compound  case  method  energy gap E(S = 4) − E(S = 5) [kJ/mol]  energy gap E(S = 3) − E(S = 5) [kJ/mol]  energy gap E(S = 2) − E(S = 5) [kJ/mol]  energy gap E(S = 1) − E(S = 5) [kJ/mol]  energy of the broken-symmetry S = 0 state relative to the S = 5 state [kJ/mol]  energy gap E(S = 0) − E(S = 5) [kJ/mol]
gaseous Fe2(ptac)4(OEt)2  from the crystal with space group P-1, 1 formula unit per primitive cell  r2SCAN on an unrelaxed geometry taken from a crystal  61  139  159  169  171.0  280